{"formula": "hcp Al", "case": "(0001) biaxial strain, ε∥ = -2.4%", "xc": "PBE", "density of electronic states g(E) within roughly 0.4 eV on either side of the Fermi level [states/eV per atom]": 0.411}
{"formula": "tetragonal Pb4C3Ge", "sg": "P-4m2, #115", "case": "point defect B_C (site 1 of 2), 8.33% B-doped", "xc": "LAK", "remark": "doubtful: the average over energy may be far from the value at the Fermi level itself, and can even change the other way", "density of electronic states g(E) within roughly 0.4 eV on either side of the Fermi level [states/eV per atom]": 0.154}
{"formula": "TlGaSeTe", "case": "point defect As_Te in a sheet, 25% As-doped", "xc": "r2SCAN", "density of electronic states g(E) within roughly 0.4 eV on either side of the Fermi level [states/eV per atom]": 0.138}
{"formula": "TiTa2NbCo8", "sg": "P3m1", "case": "Al substituting for Co (site 1 of 4), 12.5% Al", "xc": "PBEsol", "density of electronic states g(E) within roughly 0.4 eV on either side of the Fermi level [states/eV per atom]": 1.308, "spin polarisation near the Fermi level [%]": -5.04, "net spin magnetization integrated over the cell [μ_B]": 1.079, "maximum local spin moment [μ_B]": 0.521}
{"formula": "trigonal In3AsSb2", "sg": "P3m1, #156", "xc": "LAK", "remark": "doubtful", "density of electronic states g(E) within roughly 0.4 eV on either side of the Fermi level [states/eV per atom]": 0.025}
{"formula": "Nb3S4", "sg": "P63/m", "case": "neutral S vacancy (6-fold site), 28-atom cell", "xc": "PBEsol", "remark": "doubtful", "density of electronic states g(E) within roughly 0.4 eV on either side of the Fermi level [states/eV per atom]": 0.416}
{"formula": "B2 NiAl", "sg": "Pm-3m, #221", "case": "point defect Sn_Al, substituted fraction x = 1/16", "xc": "PBE", "density of electronic states g(E) within roughly 0.4 eV on either side of the Fermi level [states/eV per atom]": 0.418}
{"formula": "trigonal TiSSe", "sg": "P-3m1, #164", "case": "point defect Br_S, substituted fraction x = 1/8", "xc": "r2SCAN+D3(BJ)", "remark": "doubtful", "density of electronic states g(E) within roughly 0.4 eV on either side of the Fermi level [states/eV per atom]": 0.423}